Calculated properties

According to r2SCAN+rVV10, orthorhombic ZrSnTe3 in No. 62 has a hole effective mass along b of 0.50 m₀, a mh* along a of 0.84 m₀ and a hole effective mass along the c axis of 3.4 m₀.
At the r2SCAN level, hexagonal Mg3Ag in No. 185 shows an interband ε2 at 0.5 eV of 50, an interband ε2 at 0.75 eV of 35, an interband ε2 at 1 eV of 25, an interband ε2 at 1.25 eV of 42, an interband ε2 at 1.5 eV of 38 and an interband ε2 at 2 eV of 23.